DFT results

otherwise H-covered Si(110), reaction Si3H8(g) → SiH(SiH3)2* + H* (dissociative adsorption) at two top atoms that face each other across a trough (bare Si and bare Si), 1.25 nm² cell / r2SCAN+rVV10 (remark: the saddle may be that of another motion) / zero-point vibrational energy (ZPVE) correction to the barrier height, measured from the adsorbed state: -0.03 eV / ZPE contribution to the saddle-point energy relative to the separated reactants: -0.04 eV
uncovered GaN (10$\bar{1}$0) crystal face, etch step (*N)2(*NH)GaBr → the surface without it + GaBr(g) (GaBr leaving; once the site has reacted with 1 HBr), periodic slab with a lateral area of 0.99 nm² / r2SCAN+rVV10 (remark: it's only for a move to another site; the saddle covers only part of the step; the saddle may be that of another motion) / zero-point contribution to the activation barrier: -0.08 eV
uncovered Pd(111) surface, reaction N2H4 → NHNH2* + H* (dissociative adsorption), 1.05 nm² slab cell / r2SCAN+rVV10 (remark: r2SCAN+rVV10's magnetism here may be an artefact) / zero-point vibrational energy (ZPVE) correction to the barrier height, measured from the adsorbed state: -0.23 eV / ZPE contribution to the saddle-point energy relative to the separated reactants: -0.16 eV / change in zero-point energy on adsorption, before reaction: 0.07 eV / ZPE correction to the reaction energy, separated reactants → product: -0.10 eV
fivefold site on the (100) surface of ScF$_3$, ligand transfer F* + HI → I* + HF, which hands I to a top Sc atom (originally bonded to 5 F), lateral cell area of 1.62 nm² / r2SCAN+rVV10 (remark: the saddle covers only a later part of the step; the saddle may be that of another motion) / change in activation energy on including zero-point energy, with the barrier taken from the path's initial configuration: 0.05 eV / change in zero-point energy from the separated reactants to the transition state: 0.11 eV
hydroxyl-covered α-Al$_2$O$_3$(0001) surface bearing 15.3 bridging OH groups nm⁻², reaction O-H* + (O)2HfCl2* → (O)3HfCl* + HCl (later ligand exchange; following O-H* + HfCl4 → O-HfCl3* + HCl and then O-H* + O-HfCl3* → (O)2HfCl2* + HCl; the grafted Hf is bonded to two O and one OH of the surface), 1.37 nm² slab cell / r2SCAN+rVV10 (remark: the saddle may be that of another motion) / ZPE correction to E$_a$: -0.15 eV
CuCl (110), ligand transfer Cl* + HI → I* + HCl, which hands I to a top Cu atom (originally bonded to 3 Cl), lateral cell area of 1.60 nm² / r2SCAN+rVV10 (remark: the whole slab distorted, so it may not be the real surface) / ΔZPE of activation from the adsorbed state: -0.03 eV / change in zero-point energy from the separated reactants to the transition state: 0.01 eV / ZPVE correction to the adsorption energy before reaction: 0.03 eV / ZPVE correction to ΔE$_{rxn}$ (separated products relative to separated reactants): 0.02 eV
Cl-covered Ge(111), reaction P(SiH3)3(g) + Cl* → P(SiH3)2* + SiH3Cl(g) (exchange with a surface group; the two bonds swap partners) at a surface Ge atom, 1.25 nm² cell / r2SCAN+rVV10 (remark: the saddle covers only part of the step) / zero-point vibrational energy (ZPVE) correction to the barrier height, measured from the adsorbed state: 0.08 eV / ZPE contribution to the saddle-point energy relative to the separated reactants: 0.08 eV
IrO$_2$(110) at zero adsorbate coverage, etch step *OH + *OH → *O + H2O(g) (H2O forming from OH and a neighbouring OH; once the site has reacted with 2 HCl), lateral cell area of 1.20 nm² / r2SCAN+rVV10 (remark: the initial surface may have a lower form) / ZPVE correction to the reaction barrier: -0.19 eV